formula  system  theory  remark  result
W(CO)6 adsorbed on fluorinated monoclinic HfO2(001), with 7.6 bridging F per nm²  coverage 0.95 per nm², intact  RPBE-D3//r²SCAN+rVV10  not checked against measurements; one of several forms of this termination; the surface is metastable, as it has a lower form  adsorption energy (negative if bound) -0.57 eV
atomic bromine adsorbed on TiN(100) exposing both N and Ti atoms  -  r²SCAN+rVV10//rev-vdW-DF2  the same calculation in rev-vdW-DF2 missed its lab check  adsorption energy (negative if bound) -3.76 eV; formation energy (against HBr(g) and H2(g)) -2.07 eV
Si0.5Ge0.5(100)-(2×1) with H-capped dimers (one H per dimer atom) and adsorbed TiF4  molecular adsorption, coverage 0.82 nm⁻²  r²SCAN+rVV10  not checked against measurements; one random arrangement of the alloy  adsorption energy (negative if bound) -0.38 eV
trisilylamine adsorbed on amorphous Al2O3 with 7.2 OH per nm²  molecular adsorption, coverage 0.90 nm⁻²  rev-vdW-DF2//r²SCAN+rVV10  not checked against measurements; one small patch, and a learned potential made the glass; the surface is metastable, as it has a lower form  adsorption energy (negative if bound) -0.71 eV
chd adsorbed on Al-terminated γ-TiAl(110)  chd: 1,3-cyclohexadiene  optB88-vdW//rev-vdW-DF2  the same calculation in rev-vdW-DF2 missed its lab check  adsorption energy (negative if bound) -0.69 eV; formation energy (against CH4(g) and H2(g)) 5.81 eV
W(CO)6 adsorbed on bare bixbyite In2O3(111)  coverage 0.56 per nm², intact  rev-vdW-DF2//r²SCAN+rVV10  not checked against measurements; the gap nearly closes, so it's sensitive to the cell and method; a bond of the surface opens  adsorption energy (negative if bound) -0.66 eV
HCHO adsorbed on Si(100)-(2×1), with one Cl on each dimer atom  coverage 0.85 per nm², intact  r²SCAN+rVV10  not checked against measurements; at best metastable, as a reacted form is lower in r2SCAN+rVV10  adsorption energy (negative if bound) -0.17 eV
AlH3(N(CH3)3) adsorbed on Al/Ni-terminated NiAl(110) precovered with 8.5 CO per nm²  lateral cell area: 0.94 nm²  optB88-vdW//rev-vdW-DF2  the same calculation in rev-vdW-DF2 missed its lab check on clean surfaces  adsorption energy (negative if bound) -0.92 eV; change in adsorption energy from the clean surface (positive if weaker) 0.91 eV
O2 adsorbed on a free monolayer of MoS2, with one top S in 16 missing  coverage 0.72 per nm², intact  ωB97M-V//r²SCAN+rVV10  not checked against measurements  adsorption energy (negative if bound) -2.39 eV
H2S adsorbed on OH-terminated amorphous SiO2 (4.1 OH nm⁻²)  molecular adsorption, coverage 0.69 nm⁻²  r²SCAN+rVV10  this method missed its lab check; one small patch, and a learned potential made the glass; the surface is metastable, as it has a lower form  adsorption energy (negative if bound) -0.50 eV
MoCl5 adsorbed on amorphous Si3N4 with 4.3 NH2 and 4.3 NH per nm²  molecular adsorption, coverage 0.86 nm⁻²  RPBE-D3//r²SCAN+rVV10  not checked against measurements; one small patch, and a learned potential made the glass; the surface is metastable, as it has a lower form  adsorption energy (negative if bound) -1.57 eV
HCHO adspecies on the Al termination of Al3Ta(110)  -  rev-vdW-DF2  this method missed its lab check  adsorption energy (negative if bound) -1.63 eV; formation energy (against CH4(g), H2O(g) and H2(g)) 0.71 eV
Si2H6 adsorbed on hydroxylated hexagonal La2O3(0001) with 10.0 OH per nm²  molecular adsorption, coverage 0.83 nm⁻²  rev-vdW-DF2//r²SCAN+rVV10  not checked against measurements; one of several forms of this termination; the surface is metastable, as it has a lower form  adsorption energy (negative if bound) -0.44 eV
H2 on H-precovered Mo(110) (8.0 H/nm²)  lateral cell area: 1.12 nm²  optB88-vdW//rev-vdW-DF2  the same calculation in rev-vdW-DF2 missed its lab check on clean surfaces; it may split as it lands  adsorption energy (negative if bound) -0.25 eV; change in adsorption energy from the clean surface (positive if weaker) 0.11 eV
Si2H6 adsorbate on the Ni/Si-terminated NiSi(111) slab with a pre-existing Si adlayer of 2.6 atoms nm⁻²  lateral cell area: 1.16 nm²  r²SCAN+rVV10//rev-vdW-DF2  the same calculation in rev-vdW-DF2 missed its lab check on clean surfaces  adsorption energy (negative if bound) -0.37 eV
CH2CHCHO adsorbate on Ni(111)  -  RPBE//rev-vdW-DF2  the same calculation in rev-vdW-DF2 missed its lab check  adsorption energy (negative if bound) -0.49 eV; formation energy (against CH4(g), H2O(g) and H2(g)) 4.35 eV
EtNH2 adsorbed on hydroxylated anatase TiO2(001), with 4.7 terminal OH per nm²  molecular adsorption, coverage 0.78 nm⁻²  r²SCAN+rVV10  not checked against measurements; the real surface's reconstruction is left out; at best metastable, as a reacted form is lower in r2SCAN+rVV10  adsorption energy (negative if bound) -1.13 eV
NH3 adsorbed on GaAs(110), with one OH on each top Ga and one H on each top As  coverage 0.74 per nm², intact  ωB97M-V//r²SCAN+rVV10  not checked against measurements; the surface is metastable, as it has a lower form; at best metastable, as a reacted form is lower in r2SCAN+rVV10; a bond of the surface opens  adsorption energy (negative if bound) -0.68 eV
H2O adsorbate on Ru(0001)  -  r²SCAN+rVV10//rev-vdW-DF2  the same calculation in rev-vdW-DF2 missed its lab check  adsorption energy (negative if bound) -0.74 eV
H2 on the mixed aluminum/scandium-terminated Al3Sc (111) surface  -  rev-vdW-DF2  this method missed its lab check  adsorption energy (negative if bound) -0.28 eV
CO on Si-terminated tetragonal MoSi2(112) with 2.4 preadsorbed Cl atoms per nm²  lateral cell area: 1.65 nm²  rev-vdW-DF2  this method missed its lab check on clean surfaces  adsorption energy (negative if bound) -1.04 eV
Mo(NMe2)4 adsorbed on bare monoclinic WO3(001)  molecular adsorption, coverage 0.92 nm⁻²  r²SCAN+rVV10  not checked against measurements; the gap nearly closes, so it's sensitive to the cell and method  adsorption energy (negative if bound) -3.22 eV
EtSH adsorbed on fluorinated monoclinic ZrO2(-111), with 18.0 F per nm²  molecular adsorption, coverage 0.75 nm⁻²  RPBE-D3//r²SCAN+rVV10  not checked against measurements; the surface is metastable, as it has a lower form; a bond of the surface opens  adsorption energy (negative if bound) -0.67 eV
CH3NC(CH3)NCH2 adsorbate on Co(0001)  -  optB88-vdW//rev-vdW-DF2  the same calculation in rev-vdW-DF2 missed its lab check  adsorption energy (negative if bound) -2.50 eV; formation energy (against CH4(g), NH3(g) and H2(g)) 3.53 eV